monoclinic silver dimolybdate (P21/c) by r²SCAN => K/G 3.65, vl 3.95 km s⁻¹, transverse acoustic velocity 1.77 km s⁻¹, Debye sound velocity vD 1.99 km s⁻¹, Debye temperature 249 K, minimum lattice thermal conductivity κ_min 0.74 W/mK